Relaxed structures from a DFT study of interstitial Al at the (11-21) twin boundary in WC-type TaN

They can include metastable forms and reference structures, such as a clean host or a free molecule. Learned potentials proposed many of the starting structures, and made any amorphous part.

A periodic cell (AlN64Ta64), relaxed in r2SCAN:
129
Lattice="11.746 0 0 -5.873 10.1724 0 0 0 11.539" pbc="T T T"
N 1.561 0.795 1.435
N 4.41 0.838 1.435
N 7.337 0.838 1.435
N 10.187 0.795 1.435
Al 0 1.696 1.435
N 2.949 3.398 1.435
N 5.874 3.39 1.435
N 8.799 3.398 1.435
N 0.001 3.497 1.435
N -1.462 5.943 1.435
N 1.463 5.943 1.435
N 4.405 5.934 1.435
N 7.343 5.934 1.435
N -2.925 8.478 1.435
N 0.001 8.477 1.435
N 2.927 8.478 1.435
N 5.874 8.463 1.435
Ta 4.425 2.543 2.88
Ta 7.323 2.543 2.88
Ta -2.945 5.103 2.88
Ta 0.001 5.112 2.893
Ta 2.946 5.103 2.88
Ta 5.874 5.086 2.88
Ta -4.394 7.613 2.88
Ta -1.464 7.631 2.879
Ta 1.466 7.631 2.879
Ta 4.396 7.613 2.88
Ta -2.913 10.159 2.894
Ta 0.001 10.169 2.879
Ta 2.915 10.159 2.893
Ta 1.573 2.603 2.971
Ta 10.174 2.603 2.972
Ta 5.874 10.052 2.971
N 1.484 0.839 4.346
N 4.411 0.845 4.324
N 7.337 0.845 4.324
N 10.263 0.839 4.346
N 0.001 3.409 4.346
N 2.965 3.407 4.343
N 5.874 3.39 4.323
N 8.782 3.407 4.343
N -1.468 5.94 4.324
N 1.469 5.94 4.324
N 4.405 5.934 4.323
N 7.343 5.934 4.323
N 5.874 8.445 4.343
N -2.931 8.474 4.324
N 0.001 8.477 4.323
N 2.932 8.474 4.324
Ta -1.47 2.544 5.783
Ta 1.471 2.544 5.783
Ta 4.412 2.541 5.769
Ta 7.335 2.541 5.769
Ta -2.938 5.093 5.769
Ta 0.001 5.091 5.77
Ta 2.939 5.093 5.769
Ta 5.874 5.086 5.764
Ta -4.399 7.625 5.769
Ta -1.465 7.63 5.764
Ta 1.467 7.63 5.764
Ta 4.401 7.625 5.769
Ta -5.872 10.17 5.783
Ta -2.932 10.17 5.77
Ta 0.001 10.17 5.764
Ta 2.933 10.17 5.77
N 1.473 0.846 7.205
N 4.408 0.847 7.205
N 7.34 0.847 7.205
N 10.275 0.846 7.205
N 0.001 3.395 7.205
N 2.942 3.393 7.205
N 5.874 3.392 7.205
N 8.806 3.393 7.205
N -1.468 5.936 7.205
N 1.47 5.936 7.205
N 4.406 5.934 7.205
N 7.341 5.934 7.205
N -2.934 8.475 7.205
N 0.001 8.477 7.205
N 2.935 8.475 7.205
N 5.874 8.472 7.205
Ta -1.469 2.544 8.627
Ta 1.471 2.544 8.627
Ta 4.412 2.541 8.641
Ta 7.336 2.541 8.641
Ta -2.938 5.093 8.641
Ta 0.001 5.091 8.64
Ta 2.939 5.093 8.641
Ta 5.874 5.086 8.645
Ta -4.399 7.625 8.641
Ta -1.465 7.63 8.645
Ta 1.467 7.63 8.645
Ta 4.401 7.625 8.641
Ta -5.872 10.17 8.627
Ta -2.932 10.17 8.64
Ta 0.001 10.17 8.645
Ta 2.933 10.17 8.64
N 1.485 0.839 10.063
N 4.411 0.845 10.085
N 7.337 0.845 10.085
N 10.263 0.839 10.063
N 0.001 3.409 10.063
N 2.965 3.407 10.066
N 5.874 3.39 10.086
N 8.783 3.407 10.066
N -1.467 5.94 10.085
N 1.469 5.94 10.085
N 4.405 5.934 10.086
N 7.343 5.934 10.086
N 5.874 8.445 10.066
N -2.93 8.474 10.085
N 0.001 8.477 10.086
N 2.932 8.474 10.085
Ta 1.574 2.603 11.438
Ta 10.174 2.603 11.438
Ta 5.874 10.052 11.438
Ta 4.425 2.543 11.529
Ta 7.323 2.543 11.529
Ta -2.945 5.103 11.529
Ta 0.001 5.112 11.516
Ta 2.946 5.103 11.529
Ta 5.874 5.086 11.529
Ta -4.394 7.613 11.529
Ta -1.464 7.631 11.53
Ta 1.466 7.631 11.53
Ta 4.396 7.613 11.529
Ta -2.913 10.159 11.516
Ta 0.001 10.169 11.53
Ta 2.915 10.159 11.516

A periodic cell (AlN88Ta88), relaxed in r2SCAN with the first 20 atoms held:
177
Lattice="5.0862 6.4738 0 -5.0862 6.4738 0 0 0 29.3503" pbc="T T T"
N 0 4.417 0
N -2.543 7.654 0
N 2.543 7.654 0
N 0 10.891 0
Ta 1.462 3.144 0.832
Ta -1.081 6.381 0.832
Ta 4.005 6.381 0.832
Ta 1.462 9.618 0.832
N -0.186 1.803 1.523
N -2.729 5.04 1.523
N 2.358 5.04 1.523
N -0.186 8.277 1.523
N 0.186 1.803 27.828
N -2.358 5.04 27.828
N 2.729 5.04 27.828
N 0.186 8.277 27.828
Ta -1.462 3.144 28.518
Ta -4.005 6.381 28.518
Ta 1.081 6.381 28.518
Ta -1.462 9.618 28.518
Ta -1.033 3.803 2.061
Ta -3.576 7.04 2.061
Ta 1.51 7.04 2.061
Ta -1.033 10.277 2.061
N -0.19 5.761 2.727
N -2.733 8.998 2.728
N 2.353 8.998 2.727
N -0.19 12.235 2.728
Ta 1.512 4.486 3.389
Ta -1.032 7.724 3.389
Ta 4.055 7.723 3.389
Ta 1.512 10.961 3.389
N -0.192 3.195 4.037
N -2.735 6.432 4.038
N 2.351 6.432 4.037
N -0.192 9.669 4.037
Ta -1.037 5.149 4.681
Ta -3.581 8.387 4.683
Ta 1.506 8.387 4.682
Ta -1.037 11.624 4.682
N -0.192 0.626 5.333
N -2.735 3.863 5.332
N 2.351 3.863 5.333
N -0.192 7.101 5.331
Ta -1.043 2.583 5.98
Ta -3.586 5.821 5.983
Ta 1.501 5.82 5.979
Ta -1.043 9.059 5.981
N -0.196 4.534 6.627
N -2.743 7.776 6.632
N 2.347 7.775 6.627
N -0.197 11.013 6.631
Ta 1.495 3.253 7.28
Ta -1.048 6.489 7.272
Ta 4.039 6.489 7.279
Ta 1.495 9.727 7.279
N -0.205 1.968 7.932
N -2.748 5.205 7.932
N 2.342 5.205 7.926
N -0.2 8.449 7.919
Ta -1.056 3.915 8.571
Ta -3.599 7.157 8.581
Ta 1.496 7.162 8.568
Ta -1.054 10.403 8.579
N -0.195 5.882 9.194
N -2.765 9.127 9.229
N 2.333 9.114 9.231
N -0.205 12.348 9.239
Ta -3.598 4.592 9.892
Ta 1.482 4.6 9.885
Ta -1.058 7.839 9.855
Ta 4.027 7.818 9.873
N -0.238 3.305 10.533
N -2.765 6.545 10.538
N 2.335 6.548 10.511
N -0.199 9.796 10.503
Ta -1.078 5.257 11.108
Ta 1.452 2.03 11.179
Ta 4.043 5.259 11.204
Ta 1.466 8.494 11.187
N -0.222 7.292 11.693
N -2.77 3.96 11.85
N -0.203 0.703 11.876
N 2.291 4.028 11.877
Ta -1.127 9.201 12.409
Ta -1.068 2.613 12.489
Ta 1.456 5.946 12.455
Ta -3.552 5.922 12.571
N -2.829 7.989 13.017
N 2.332 7.897 13.106
N -0.176 11.135 13.11
Al -1.016 4.857 13.642
Ta 1.436 3.279 13.86
Ta 4.027 6.504 13.859
Ta 1.43 9.713 13.851
N 0.23 6.119 13.983
Ta -1.342 7.33 14.333
N -2.517 5.316 14.74
N 0.098 1.918 14.805
N 2.704 5.26 14.87
N 0.213 8.542 15.095
Ta -1.42 3.202 15.609
Ta -4.027 6.477 15.596
Ta -1.403 9.857 15.574
Ta 1.124 6.54 15.684
N -2.29 7.847 16.208
N 0.197 4.633 16.304
N 2.765 7.839 16.318
N 0.233 11.116 16.318
Ta 1.072 2.633 16.81
Ta -1.472 5.866 16.877
Ta 3.617 5.882 16.866
Ta 1.095 9.13 16.895
N 0.235 0.686 17.514
N -2.305 3.919 17.518
N 2.765 3.92 17.504
N 0.227 7.156 17.559
Ta -1.471 1.958 18.189
Ta -4.021 5.207 18.191
Ta 1.058 5.191 18.19
Ta -1.479 8.448 18.165
N 0.223 3.251 18.823
N -2.318 6.5 18.821
N 2.76 6.492 18.841
N 0.214 9.732 18.84
Ta -1.483 4.54 19.48
Ta -4.021 7.784 19.466
Ta 1.06 7.779 19.488
Ta -1.484 11.017 19.477
N 0.209 5.83 20.132
N -2.333 9.068 20.118
N 2.756 9.069 20.132
N 0.211 12.31 20.128
Ta 1.056 3.878 20.775
Ta -1.488 7.118 20.773
Ta 3.6 7.116 20.777
Ta 1.055 10.355 20.779
N 0.207 1.929 21.421
N -2.338 5.168 21.424
N 2.748 5.165 21.424
N 0.202 8.403 21.427
Ta -1.492 3.217 22.074
Ta -4.035 6.456 22.071
Ta 1.05 6.453 22.075
Ta -1.493 9.691 22.072
N 0.199 4.505 22.723
N -2.344 7.743 22.721
N 2.742 7.743 22.723
N 0.199 10.981 22.723
Ta 1.045 2.555 23.369
Ta -1.499 5.792 23.37
Ta 3.588 5.792 23.37
Ta 1.044 9.029 23.371
N 0.194 0.602 24.018
N -2.349 3.839 24.019
N 2.737 3.839 24.018
N 0.194 7.075 24.019
Ta 1.039 5.129 24.669
Ta -1.505 8.366 24.669
Ta 3.582 8.366 24.669
Ta 1.039 11.603 24.669
N 0.193 3.178 25.313
N -2.35 6.415 25.313
N 2.736 6.415 25.313
N 0.193 9.652 25.313
Ta -1.511 4.473 25.962
Ta -4.054 7.71 25.962
Ta 1.032 7.71 25.962
Ta -1.511 10.947 25.962
N 0.191 5.751 26.623
N -2.352 8.988 26.623
N 2.734 8.988 26.623
N 0.191 12.225 26.623
Ta 1.034 3.796 27.289
Ta -1.509 7.033 27.289
Ta 3.577 7.033 27.289
Ta 1.034 10.27 27.289

A periodic cell (AlN88Ta88), relaxed in r2SCAN with the first 20 atoms held:
177
Lattice="5.0862 6.4738 0 -5.0862 6.4738 0 0 0 29.3503" pbc="T T T"
N 0 4.417 0
N -2.543 7.654 0
N 2.543 7.654 0
N 0 10.891 0
Ta 1.462 3.144 0.832
Ta -1.081 6.381 0.832
Ta 4.005 6.381 0.832
Ta 1.462 9.618 0.832
N -0.186 1.803 1.523
N -2.729 5.04 1.523
N 2.358 5.04 1.523
N -0.186 8.277 1.523
N 0.186 1.803 27.828
N -2.358 5.04 27.828
N 2.729 5.04 27.828
N 0.186 8.277 27.828
Ta -1.462 3.144 28.518
Ta -4.005 6.381 28.518
Ta 1.081 6.381 28.518
Ta -1.462 9.618 28.518
Ta -1.028 3.799 2.066
Ta -3.571 7.036 2.066
Ta 1.515 7.036 2.066
Ta -1.028 10.273 2.066
N -0.18 5.754 2.734
N -2.723 8.991 2.734
N 2.363 8.991 2.734
N -0.18 12.228 2.734
Ta 1.526 4.476 3.397
Ta -1.017 7.713 3.397
Ta 4.069 7.714 3.397
Ta 1.526 10.95 3.397
N -0.172 3.182 4.049
N -2.715 6.419 4.048
N 2.371 6.419 4.049
N -0.172 9.656 4.048
Ta -1.014 5.134 4.695
Ta -3.558 8.371 4.693
Ta 1.529 8.371 4.694
Ta -1.014 11.608 4.694
N -0.165 0.608 5.347
N -2.708 3.844 5.347
N 2.378 3.845 5.346
N -0.165 7.081 5.347
Ta -1.011 2.563 5.999
Ta -3.554 5.799 5.996
Ta 1.532 5.799 5.997
Ta -1.011 9.035 5.995
N -2.704 7.75 6.645
N 2.382 7.751 6.649
N -0.16 10.987 6.645
N -0.162 4.513 6.651
Ta 1.534 3.226 7.295
Ta -1.006 6.461 7.298
Ta 4.078 6.465 7.297
Ta 1.538 9.7 7.298
N 2.384 5.176 7.947
N -0.155 8.41 7.946
N -0.16 1.942 7.953
N -2.698 5.174 7.95
Ta -1.005 3.893 8.611
Ta -3.547 7.125 8.592
Ta 1.539 7.128 8.599
Ta -1.002 10.363 8.589
N -2.698 9.078 9.238
N -0.152 12.32 9.241
N -0.158 5.838 9.262
N 2.391 9.082 9.26
Ta -1.004 1.326 9.911
Ta -3.535 4.559 9.902
Ta 1.536 4.551 9.894
Ta -0.995 7.785 9.895
N -2.688 6.496 10.541
N 2.383 6.509 10.548
N -0.142 9.741 10.529
N -0.164 3.272 10.582
Ta 1.536 1.965 11.163
Ta -0.99 5.219 11.245
Ta 4.092 5.217 11.169
Ta 1.552 8.464 11.208
N 2.384 3.93 11.833
N -0.161 0.701 11.854
N -2.684 3.94 11.898
N -0.147 7.168 11.857
Ta -3.552 5.898 12.515
Ta 1.558 5.873 12.488
Ta -1.005 9.142 12.475
Ta -1.006 2.645 12.603
N -2.681 7.843 13.02
N -0.17 11.135 13.032
N 2.378 7.848 13.117
N -0.082 4.625 13.253
Ta 1.565 3.126 13.722
Ta 4.084 6.482 13.76
Ta -1.083 6.629 13.808
Ta 1.438 9.888 13.799
N -0.153 8.575 14.378
N 2.562 5.234 14.569
N -0.009 2.005 14.679
N -2.573 5.291 14.664
Al 0.702 5.151 15.042
Ta 1.507 7.421 14.967
Ta -4.056 6.511 15.531
Ta -1.488 9.761 15.505
Ta -1.562 3.253 15.6
N -2.348 7.897 16.187
N 0.144 11.139 16.245
N 2.773 7.971 16.416
N -0.033 4.438 16.456
Ta 0.996 2.63 16.787
Ta -1.513 5.925 16.791
Ta 3.516 5.919 16.763
Ta 1.017 9.204 16.926
N 2.682 3.976 17.441
N 0.164 0.708 17.471
N -2.405 3.998 17.521
N 0.139 7.242 17.559
Ta -4.088 5.256 18.144
Ta 0.982 5.258 18.122
Ta -1.534 8.479 18.126
Ta -1.518 2.01 18.206
N 0.17 3.288 18.817
N -2.385 6.537 18.784
N 2.691 6.523 18.789
N 0.13 9.78 18.829
Ta 1.011 1.341 19.445
Ta 3.527 4.587 19.427
Ta -1.541 4.591 19.451
Ta 0.993 7.814 19.459
N 0.159 5.865 20.098
N -2.387 9.108 20.088
N 2.701 9.114 20.117
N 0.154 12.339 20.096
Ta 1.007 3.913 20.744
Ta -1.54 7.152 20.749
Ta 3.55 7.144 20.758
Ta 1.002 10.391 20.754
N 0.163 1.959 21.402
N -2.385 5.198 21.403
N 2.701 5.194 21.396
N 0.157 8.436 21.405
Ta -1.537 9.719 22.048
Ta -1.534 3.246 22.055
Ta -4.077 6.483 22.052
Ta 1.008 6.481 22.054
N 0.163 4.53 22.702
N -2.381 7.768 22.702
N 2.706 7.767 22.706
N 0.16 11.004 22.703
Ta 1.012 2.578 23.352
Ta -1.532 5.815 23.353
Ta 3.555 5.814 23.353
Ta 1.01 9.051 23.354
N 0.166 0.621 24.004
N -2.378 3.858 24.005
N 2.709 3.858 24.003
N 0.166 7.095 24.005
Ta 1.015 5.145 24.656
Ta -1.529 8.383 24.655
Ta 3.558 8.382 24.657
Ta 1.015 11.619 24.656
N 0.173 3.191 25.303
N -2.37 6.428 25.303
N 2.716 6.428 25.303
N 0.173 9.665 25.303
Ta -1.526 4.484 25.953
Ta -4.069 7.721 25.953
Ta 1.017 7.721 25.953
Ta -1.526 10.958 25.953
N 0.181 5.76 26.617
N -2.363 8.997 26.616
N 2.724 8.996 26.617
N 0.181 12.233 26.617
Ta 1.028 3.802 27.284
Ta -1.516 7.039 27.284
Ta 3.571 7.039 27.285
Ta 1.027 10.276 27.284

A periodic cell (AlN88Ta88), relaxed in r2SCAN with the first 20 atoms held:
177
Lattice="5.0862 6.4738 0 -5.0862 6.4738 0 0 0 29.3503" pbc="T T T"
N 0 4.417 0
N -2.543 7.654 0
N 2.543 7.654 0
N 0 10.891 0
Ta 1.462 3.144 0.832
Ta -1.081 6.381 0.832
Ta 4.005 6.381 0.832
Ta 1.462 9.618 0.832
N -0.186 1.803 1.523
N -2.729 5.04 1.523
N 2.358 5.04 1.523
N -0.186 8.277 1.523
N 0.186 1.803 27.828
N -2.358 5.04 27.828
N 2.729 5.04 27.828
N 0.186 8.277 27.828
Ta -1.462 3.144 28.518
Ta -4.005 6.381 28.518
Ta 1.081 6.381 28.518
Ta -1.462 9.618 28.518
Ta -1.033 3.809 2.064
Ta -3.577 7.046 2.064
Ta 1.51 7.046 2.064
Ta -1.033 10.283 2.064
N -0.192 5.771 2.732
N -2.736 9.008 2.732
N 2.351 9.008 2.732
N -0.192 12.244 2.732
Ta 1.51 4.5 3.393
Ta -1.033 7.736 3.393
Ta 4.052 7.736 3.393
Ta 1.51 10.973 3.393
N -0.195 3.211 4.044
N -2.738 6.448 4.043
N 2.348 6.448 4.044
N -0.195 9.685 4.043
Ta 1.502 1.933 4.688
Ta -1.04 5.17 4.689
Ta 4.045 5.17 4.689
Ta 1.502 8.407 4.69
N -0.197 0.65 5.34
N -2.74 3.886 5.341
N 2.347 3.887 5.34
N -0.197 7.123 5.341
Ta -1.048 2.61 5.99
Ta -3.591 5.846 5.989
Ta 1.495 5.848 5.991
Ta -1.048 9.084 5.989
N -0.204 4.568 6.642
N -2.746 7.805 6.637
N 2.339 7.805 6.642
N -0.202 11.041 6.639
Ta 1.489 3.289 7.288
Ta -1.053 6.523 7.29
Ta 4.03 6.524 7.288
Ta 1.49 9.758 7.291
N -0.213 2.006 7.938
N -2.751 5.241 7.94
N 2.332 5.245 7.941
N -0.208 8.48 7.94
Ta -1.062 3.962 8.595
Ta -3.604 7.196 8.579
Ta 1.481 7.203 8.597
Ta -1.059 10.44 8.586
N -2.759 9.169 9.223
N -0.218 12.394 9.236
N -0.219 5.922 9.251
N 2.325 9.157 9.251
Ta -1.08 1.397 9.889
Ta -3.598 4.635 9.89
Ta 1.471 4.653 9.896
Ta -1.057 7.873 9.89
N -0.239 3.353 10.524
N -2.759 6.591 10.527
N -0.199 9.841 10.504
N 2.304 6.607 10.564
Ta 1.451 2.089 11.134
Ta -1.042 5.321 11.219
Ta 3.994 5.323 11.185
Ta 1.471 8.549 11.234
N 2.305 4.07 11.833
N -0.249 0.783 11.857
N -2.762 4.039 11.868
N -0.235 7.299 11.87
Ta -1.119 9.292 12.398
Ta -1.061 2.694 12.518
Ta -3.652 6.019 12.46
Ta 1.414 5.991 12.588
N -0.058 4.508 12.936
N -2.826 8.038 12.949
N 2.32 7.992 13.146
N -0.234 11.204 13.071
Ta 1.497 3.314 13.787
Ta 3.951 6.576 13.819
Ta 1.436 9.877 13.861
Ta -1.337 7.398 14.205
Al -1.16 4.966 14.265
N -2.924 5.513 14.288
N 0.086 1.971 14.694
N 2.529 5.265 14.661
N 0.239 8.516 15.046
Ta -4.09 6.468 15.536
Ta -1.377 9.819 15.527
Ta 1.072 6.493 15.582
Ta -1.367 2.995 15.731
N -2.278 7.788 16.145
N 0.246 4.538 16.287
N 2.696 7.74 16.341
N 0.233 11.085 16.275
Ta 1.125 2.586 16.806
Ta -1.436 5.763 16.849
Ta 3.599 5.838 16.836
Ta 1.087 9.081 16.861
N 0.234 0.641 17.52
N -2.287 3.86 17.535
N 2.784 3.878 17.47
N 0.217 7.106 17.513
Ta -1.475 8.392 18.131
Ta -1.468 1.888 18.22
Ta 1.075 5.147 18.16
Ta -4.013 5.167 18.16
N 0.239 3.206 18.819
N 2.759 6.435 18.832
N -2.32 6.453 18.801
N 0.219 9.689 18.809
Ta -1.474 4.495 19.471
Ta -4.012 7.738 19.455
Ta 1.056 7.733 19.468
Ta -1.475 10.971 19.456
N 0.215 5.788 20.113
N -2.323 9.028 20.098
N 2.755 9.026 20.13
N 0.215 12.264 20.111
Ta 1.064 3.84 20.762
Ta -1.484 7.08 20.755
Ta 3.604 7.074 20.772
Ta 1.058 10.317 20.763
N 0.212 1.894 21.412
N -2.335 5.133 21.412
N 2.753 5.128 21.411
N 0.206 8.369 21.411
Ta -1.488 3.185 22.067
Ta -4.031 6.423 22.061
Ta 1.052 6.421 22.063
Ta -1.489 9.659 22.06
N 0.203 4.478 22.712
N -2.34 7.714 22.709
N 2.745 7.713 22.715
N 0.203 10.951 22.711
Ta 1.049 2.53 23.361
Ta -1.495 5.768 23.361
Ta 3.591 5.766 23.363
Ta 1.047 9.004 23.362
N 0.197 0.58 24.01
N -2.347 3.817 24.011
N 2.741 3.816 24.01
N 0.196 7.053 24.01
Ta 1.041 5.11 24.662
Ta -1.502 8.347 24.661
Ta 3.584 8.347 24.663
Ta 1.041 11.584 24.662
N 0.195 3.162 25.306
N -2.348 6.399 25.306
N 2.738 6.399 25.307
N 0.195 9.636 25.306
Ta -1.509 4.461 25.958
Ta -4.052 7.698 25.958
Ta 1.034 7.698 25.958
Ta -1.509 10.934 25.958
N 0.192 5.742 26.619
N -2.351 8.979 26.619
N 2.735 8.979 26.62
N 0.192 12.216 26.619
Ta 1.036 3.79 27.285
Ta -1.507 7.027 27.285
Ta 3.579 7.027 27.286
Ta 1.036 10.264 27.286

A periodic cell (AlN88Ta88), relaxed in r2SCAN with the first 20 atoms held:
177
Lattice="5.0862 6.4738 0 -5.0862 6.4738 0 0 0 29.3503" pbc="T T T"
N 0 4.417 0
N -2.543 7.654 0
N 2.543 7.654 0
N 0 10.891 0
Ta 1.462 3.144 0.832
Ta -1.081 6.381 0.832
Ta 4.005 6.381 0.832
Ta 1.462 9.618 0.832
N -0.186 1.803 1.523
N -2.729 5.04 1.523
N 2.358 5.04 1.523
N -0.186 8.277 1.523
N 0.186 1.803 27.828
N -2.358 5.04 27.828
N 2.729 5.04 27.828
N 0.186 8.277 27.828
Ta -1.462 3.144 28.518
Ta -4.005 6.381 28.518
Ta 1.081 6.381 28.518
Ta -1.462 9.618 28.518
Ta -1.038 3.801 2.062
Ta -3.582 7.038 2.062
Ta 1.505 7.038 2.062
Ta -1.038 10.275 2.062
N -0.199 5.758 2.728
N -2.742 8.995 2.728
N 2.344 8.995 2.728
N -0.199 12.232 2.728
Ta 1.5 4.483 3.388
Ta -1.044 7.72 3.389
Ta 4.043 7.72 3.388
Ta 1.5 10.957 3.388
N -0.208 3.191 4.038
N -2.751 6.428 4.038
N 2.335 6.427 4.038
N -0.208 9.664 4.038
Ta 1.487 1.908 4.682
Ta -1.056 5.145 4.682
Ta 4.029 5.144 4.682
Ta 1.486 8.381 4.682
N -0.215 0.62 5.332
N -2.758 3.857 5.332
N 2.327 3.857 5.334
N -0.216 7.094 5.334
Ta -1.069 2.576 5.979
Ta -3.612 5.813 5.98
Ta 1.473 5.813 5.982
Ta -1.07 9.05 5.982
N -0.227 4.53 6.631
N -2.77 7.768 6.63
N 2.315 7.766 6.629
N -0.228 11.002 6.629
Ta 1.462 3.245 7.281
Ta -1.081 6.482 7.28
Ta 4.004 6.478 7.274
Ta 1.461 9.715 7.275
N -0.238 1.961 7.921
N -2.781 5.196 7.925
N 2.301 5.193 7.934
N -0.241 8.431 7.932
Ta -1.092 3.915 8.573
Ta 1.447 7.145 8.579
Ta -3.635 7.15 8.573
Ta -1.097 10.383 8.578
N -0.25 5.869 9.235
N -2.793 9.107 9.231
N 2.288 9.101 9.216
N -0.253 12.334 9.218
Ta 3.978 7.806 9.849
Ta 1.436 4.582 9.893
Ta -1.107 7.82 9.886
Ta 1.436 11.051 9.862
N -0.259 3.317 10.5
N -2.804 6.538 10.517
N 2.27 6.525 10.53
N -0.27 9.768 10.522
Ta 1.437 2.015 11.174
Ta 3.966 5.233 11.171
Ta -1.105 5.268 11.182
Ta 1.412 8.467 11.168
N -0.289 0.728 11.787
N -2.848 3.975 11.783
N 2.256 3.952 11.891
N -0.273 7.197 11.881
Ta -1.185 2.712 12.372
Ta -3.681 5.936 12.456
Ta -1.134 9.153 12.519
Ta 1.416 5.91 12.556
N 2.277 7.911 13.04
N -0.257 11.146 13.041
N -2.84 7.908 13.082
N -0.309 4.664 13.155
Ta 3.942 6.539 13.691
Ta 1.377 9.802 13.742
Ta 1.382 3.265 13.823
Ta -1.168 6.628 13.83
N -0.424 2.225 14.106
N -2.789 5.284 14.17
N 2.543 5.266 14.658
N 0.028 8.495 14.711
Ta -1.35 4.107 15.036
Ta -1.431 9.748 15.53
Ta -3.768 6.441 15.583
Ta 1.111 6.507 15.557
Al -0.668 1.605 15.719
N 0.273 11.099 16.234
N 0.322 4.693 16.312
N 2.725 7.693 16.333
N -2.236 7.854 16.311
Ta 3.649 5.822 16.85
Ta 1.191 9.155 16.753
Ta 1.218 2.636 16.929
Ta -1.336 5.93 16.971
N 2.853 3.944 17.499
N -2.27 3.968 17.532
N 0.317 7.227 17.51
N 0.268 0.679 17.562
Ta -1.454 2.002 18.177
Ta -3.967 5.207 18.162
Ta 1.136 5.223 18.189
Ta -1.387 8.466 18.178
N 0.257 3.269 18.841
N 2.821 6.504 18.825
N 0.282 9.753 18.806
N -2.288 6.515 18.866
Ta -1.443 4.553 19.48
Ta -3.985 7.787 19.484
Ta 1.113 7.804 19.46
Ta -1.427 11.026 19.476
N 0.26 5.854 20.127
N -2.283 9.084 20.127
N 2.794 9.081 20.125
N 0.255 12.313 20.124
Ta 1.095 3.892 20.776
Ta -1.444 7.131 20.777
Ta 3.637 7.125 20.772
Ta 1.096 10.365 20.773
N 0.24 1.94 21.423
N -2.303 5.178 21.427
N 2.786 5.178 21.422
N 0.244 8.416 21.419
Ta -1.461 3.227 22.074
Ta -4.004 6.462 22.074
Ta 1.084 6.466 22.07
Ta -1.459 9.701 22.072
N 0.229 4.516 22.721
N -2.314 7.753 22.722
N 2.772 7.751 22.72
N 0.229 10.988 22.721
Ta 1.071 2.563 23.369
Ta -1.472 5.8 23.37
Ta 3.614 5.8 23.369
Ta 1.071 9.037 23.369
N 0.216 0.609 24.018
N -2.327 3.846 24.018
N 2.759 3.846 24.018
N 0.216 7.083 24.017
Ta -1.486 1.897 24.668
Ta -4.029 5.134 24.669
Ta 1.058 5.135 24.668
Ta -1.486 8.372 24.668
N 0.209 3.183 25.312
N -2.334 6.42 25.313
N 2.752 6.42 25.312
N 0.209 9.656 25.312
Ta -1.499 4.477 25.962
Ta -4.042 7.714 25.962
Ta 1.044 7.714 25.962
Ta -1.499 10.95 25.962
N 0.2 5.754 26.622
N -2.344 8.991 26.622
N 2.743 8.991 26.622
N 0.199 12.228 26.622
Ta 1.039 3.798 27.288
Ta -1.504 7.035 27.289
Ta 3.582 7.035 27.288
Ta 1.039 10.271 27.288
